Simulation summary

[r2SCAN on r2SCAN+rVV10 geometries] bare Mo(110) slab, reacted AsH3 (split into As (on Mo) and 3 × H (on Mo)), coverage 0.89 per nm² (remark: other products may be lower): Φ_(surface+adsorbate) = 4.75 eV
[ωB97M-V//r2SCAN+rVV10] methylated amorphous SiO2 (a model of SiOCH), with 2.8 Si-CH3 and 1.4 OH per nm², (benzene)(1,3-cyclohexadiene)ruthenium adsorbed on a full inhibitor layer of acetic acid (bound by AcOH + OH* → C2H3O2* + H2O; 0.7 per nm²), 1.45 nm² cell (remark: not checked against measurements; one patch of a glass that a learned potential made; the slab may have a lower form): non-dissociative adsorption energy (negative if bound) = -0.68 eV
[LAK on r2SCAN geometries] amorphous In-Ga-Zn-O (In:Ga:Zn = 4:2:3), In atom (bonded to 6 O; 3.94 Å from the defect) at an O vacancy holding two H (charge +2; as one H on metal and a hydroxyl; the missing O was bonded to 3 In; nearest metals In at 2.0 Å, In at 2.2 Å, In at 2.2 Å, Ga at 3.0 Å and Zn at 3.1 Å) (remark: such values missed their lab check, which had only other elements; a learned potential made the glass): C_Q(¹¹⁵In) = -150 MHz
[transition-state theory on CCSD(T)//PBE0-D3(BJ) with Lindemann falloff] gas-phase reaction CH3NHCN → CH2NCN + H2 (remark: the same calculation in ωB97M-V missed its lab check on main-group rates): log10(k/s⁻¹) at 300 °C and 100 Pa N2 = -23.7